SiO2(101) (α-cristobalite, 4.9 single silanols/nm²), band of the twist of NH2 bonded to N and Ru (mixed with the bend of NH bonded to N and Ru; rock of NH2 bonded to N and Ru; one mode per cell) at the reacting site after the step O-Ru(EtCp)* + N2H4 → O-Ru(NHNH2)* + EtCpH (earlier: Ru(EtCp)(dmpd) binds at O-H and loses dmpd as Hdmpd; dmpd = 2,4-dimethylpentadienyl), 1.6 nm² cell by r2SCAN+rVV10 (remark: such values missed their lab check in r2SCAN+rVV10; the product may have lower forms) → ω_harm 1124 cm-1, harmonic band position after H → D exchange 821 cm-1